First-principles data

At the HSE06 level, the (100) tetragonal Zr2Co2Al surface (P4/mbm, no. 127) (film 3.4 angstroms in thickness) shows a calculated band gap of 0.00 eV.
At the HSEsol level, orthorhombic W4Mn3Cr5Ge2Si2 (Fmm2, no. 42) shows a calculated band gap of 0.00 eV.